{"compound": "antiperovskite Co₃PdN", "method": "r²SCAN", "transport spin polarization [%]": 4, "smallest principal value of the plasma frequency tensor [eV]": 2.92, "free-carrier plasma frequency along the direction where it is highest [eV]": 2.92, "ρλ product [10⁻¹⁶ Ω m²]": 14.6, "ρλ along the best axis [10⁻¹⁶ Ω m²]": 14.6, "ρ × λ (worst-case axis) [10⁻¹⁶ Ω m²]": 14.6}